Simulation summary

Q: What does r2SCAN with HSE06 band edges give for a V_N center in hexagonal Sr3CoC3N3 in P6_3/m?
A: The (+1/0) donor level above the valence band is 0.59 eV, the (+1/0) donor level below the conduction band is 1.10 eV, the (0/−1) acceptor level above the valence band is 1.26 eV, the (0/−1) acceptor level below the conduction band is 0.43 eV, the (−1/−2) double acceptor level above the valence band is 1.63 eV and the (−1/−2) double acceptor level below the conduction band is 0.05 eV.

Task: estimate the DFT (r2SCAN) result for a B_Be center in bromellite (BeO).
Answer: (+1/−1) transition level above the valence band 6.63 eV and (−1/−3) transition level above the valence band 7.63 eV

Task: estimate the PBE0 result for Al on Zr's site next to Sr on Hf's site in HfZrO4 in Pc (an ordered alloy) (remark: the host may rearrange around Al_Zr–Sr_Hf(-1)).
Answer: (−1/−3) transition level above the valence band 2.19 eV

Q: What does DD-RSH-CAM give for a V_F center in monoclinic Ag2PO3F in C2/c (remark: further charges may be stable)?
A: The (+1/−1) transition level above the valence band is 3.18 eV and the (+1/−1) transition level below the conduction band is 1.45 eV.